r2SCAN+rVV10 gives a surface Si atom (bonded to 3 Si, and to O of the adsorbate; level with the adsorbate-free surface's top heavy atom) beside reacted HCOOH (turned into CH3O2 (with H from the slab, on Si)) on H/Si(100)-(2×1) (1 ML, one H per dimer atom) (coverage 0.85 per nm²) (remark: other products may be lower) a Si-Si bond length (min) of 2.35 Å, a d<sub>max</sub>(Si–Si) of 2.43 Å and a bond length between surface Si and adsorbate O of 1.67 Å.